{"formula": "TaWTe3S", "case": "two-dimensional structure", "xc": "rev-vdW-DF2", "workfunction [eV]": 4.99}
{"formula": "BP", "sg": "P-6m2", "case": "-1% biaxial strain in the (0001) plane", "xc": "HSE06@PBE", "remark": "doubtful: the k-points may have missed a band edge, or a crossing of bands", "calculated bandgap energy [eV]": 1.01, "lab value": "unstrained BP (F-43m): band gap 2.0 eV (298 K)"}